According to PBEsol, InAl2GaO6 in Cm has a CBM effective mass of 0.29 m0.
According to PBEsol, a (0001)-oriented surface of alpha-titanium (4.6 Å film) has an average DOS within approximately ±0.2 eV of the Fermi level of 1.999 states/eV per atom.
According to HSE06, Hg substituting for Al (site 2 of 2) in ScInAl2S6 in R3 (12.5% Hg) has a computed maximum gap around the Fermi energy of 2.259 eV, a total spin moment per cell of 1 μ_B and a highest spin magnetic moment among all atomic sites of 0.092 μ_B.
At the PBE+D3(BJ) level, YScCl6 in R3 (remark: doubtful) shows a CBM effective mass of 4.08 m0.
At the r2SCAN level, tetragonal SnPbSe2 in P4/mmm shows an average volume per atom of 28.4 Å³/atom.
At the SCAN level, a (11-20)-oriented surface of monoclinic ordered Ga0.4Al0.6As in Cm (8.0 Å film) (remark: doubtful: it includes the strain energy of another functional's geometry) shows a surface energy σ of 0.81 J m-2.
At the HSE06@PBE level, a (11-20)-oriented surface of trigonal ordered CdS0.5Se0.5 in P3m1 (4.3 Å film) shows a computed Eg of 3.08 eV.
According to PBEsol, the (110) surface of zinc-blende BP in F-43m (4.8 Å film) has an electron work function of 5.86 eV.
According to PBEsol, orthorhombic Nb2O5 (niobium(V) oxide) in Pmmn has a density ρ of 4.536 g cm⁻³, a mean NN distance of 1.860 Å, a lattice constant a of 3.819 Å, a unit cell dimension b of 12.89 Å, a lattice parameter c of 3.953 Å and an average distance from Nb to its 6 nearest neighbors of 2.003 Å. Experiment gives Nb2O5 (phase not stated) a density of 4.47 g/cm³ (given as specific gravity).
At the HSE06@PBE level, the (001) surface of α-cristobalite SiO2 in P41212 (5.3 Å film) shows a valence band maximum below the vacuum level of 9.44 eV. When SiO2 (amorphous) is measured, the ionisation energy is 9.4 eV.
At the AM05 level, a (11-20)-oriented surface of hexagonal NbMoN2 in P-6m2 (8.9 Å film) shows a computed Eg of 0.00 eV.
At the PBE+D3 level, a 2D slab of SrPSe3 shows an electron affinity (EA) of 3.95 eV.
At the rVV10 level, 2H-tin disulfide shows an average volume per atom of 23.6 Å³/atom.
At the r2SCAN level, a (100)-oriented surface of tetragonal CrNbO4 (chromium niobate) in I-4m2 (3.9 Å film) shows a surface energy σ of 0.76 J m-2.
At the PBEsol level, a (110)-oriented surface of tetragonal ordered Sc0.6Al0.4N in I4/mmm (4.3 Å film) shows a valence band maximum below the vacuum level of 3.57 eV.
At the PBE level, a (11-20)-oriented surface of trigonal Al2NP in P3m1 (10.5 Å film) shows an electron affinity (EA) of 4.04 eV.
At the MACE-MPA-0 (machine-learned potential) level, the (010) surface of Cu2SnS3 in Cc (17.2 Å film) shows a surface energy σ of 0.44 J m-2.
According to TPSS, LuScO3 in P3m1 has a computed maximum gap around the Fermi energy of 3.949 eV and a computed energy separation between the highest filled and lowest empty states of 3.949 eV.
According to PBEsol, In_{Ge} (site 1 of 3) in triclinic PdPtGe in P1 (1 in 9) has a ΔE_sub of 0.41 eV.
According to r2SCAN, Cd2Al3GaS8 in C2 has a density ρ of 3.301 g cm⁻³, a mean NN distance of 2.299 Å, a lattice constant a of 7.917 Å, a unit cell dimension b of 10.15 Å, a lattice parameter c of 7.916 Å and a lattice parameter β (conventional cell) of 90.00 °.
At the PBE+D3(BJ) level, neutral V_{W} (site 2 of 3) in trigonal ordered W0.75Mo0.25S1.5Se0.5 in P3m1 (36-atom cell, from the pure elements) (remark: doubtful) shows a formation energy of 5.29 eV.
At the LDA level, monoclinic ordered PdSe1.5S0.5 in P21 (remark: doubtful) shows an average DOS within approximately ±0.4 eV of the Fermi level of 0.294 states/eV per atom.
At the PBEsol level, neutral V_{Te} (site 4 of 4) in monoclinic ordered Hg0.6Zn0.4Se0.2Te0.8 in Cm (30-atom cell, from the pure elements) shows a formation energy of 1.64 eV.
At the WC level, the (010) surface of NiSi in Pmmn (9.9 Å film) shows a computed Eg of 0.00 eV. As measured, bulk NiSi (Pnma) has a band gap of 0 eV (metallic, no gap).